Ba2CoN [I4/mcm, No. 140] was studied in DFT (r2SCAN), where its bulk modulus equals 45 GPa.
Within r²SCAN+rVV10, TeS7 [P21, No. 4] is found to have a bulk modulus of 11 GPa.
FePd6AlB [P4/n] was studied in DFT (r2SCAN), where its bulk modulus equals 179 GPa.
cubic SrF2 [Fm-3m] was studied in DFT (r2SCAN), where its bulk modulus equals 74 GPa. Experiment gives it a bulk modulus of 68.08 GPa (fluorite, 300 K, isothermal, ultrasonic pulse).
ThFe2B2 [P6222, No. 180] was studied in DFT (r2SCAN), where its bulk modulus equals 168 GPa.
Within DFT (r2SCAN), Ba2SrWO6 [Fm-3m, No. 225] is found to have a bulk modulus of 116 GPa.
Within DFT (r2SCAN), Ag5H2F12 [P21/c, No. 14] is found to have a bulk modulus of 46 GPa.
Within DFT (r2SCAN), Sc8Ti10N21 [C2/m, No. 12] is found to have a bulk modulus of 205 GPa.
Within DFT (r2SCAN), Tl2NpO6 [Pbcn] is found to have a bulk modulus of 52 GPa.
AcAgO2 [R-3m, No. 166] was studied in DFT (r2SCAN), where its bulk modulus equals 90 GPa.
Within r²SCAN+rVV10, In2GaTe4Br [C2, No. 5] is found to have a bulk modulus of 20 GPa.
Within DFT (r2SCAN), LiAlB4C4 [Cmce] is found to have a bulk modulus of 164 GPa.
Within DFT (r2SCAN), Mn3CuPo4 [P-42m, No. 111] is found to have a bulk modulus of 15 GPa.
Within r²SCAN+rVV10, Y4TiF16 [P-1, No. 2] is found to have a bulk modulus of 42 GPa.
FeInTeO6 [P-421m, No. 113] was studied in DFT (r2SCAN), where its bulk modulus equals 190 GPa.
KBe2TaO5 [R3m] was studied in DFT (r2SCAN), where its bulk modulus equals 152 GPa.
ThFe4Ni8 [I4/mmm] was studied in DFT (r2SCAN), where its bulk modulus equals 176 GPa.
Mn3Pd [R-3m, No. 166] was studied in DFT (r2SCAN), where its bulk modulus equals 104 GPa.
Within r²SCAN+rVV10, MoH2F8 [P1, No. 1] is found to have a bulk modulus of 12 GPa.
Mn3Cu [Pm-3m, No. 221] was studied in DFT (r2SCAN), where its bulk modulus equals 89 GPa.
ZrWN2 [C2/m, No. 12] was studied in DFT (r2SCAN), where its bulk modulus equals 300 GPa.
olivine-type CaMnGeO4 was studied in r²SCAN+U+rVV10, where its bulk modulus equals 108 GPa.
BiAl3Te3 [R-3m, No. 166] was studied in r²SCAN+rVV10, where its bulk modulus equals 21 GPa.
Within DFT (r2SCAN), BeB2O4 [Pmn21, No. 31] is found to have a bulk modulus of 211 GPa.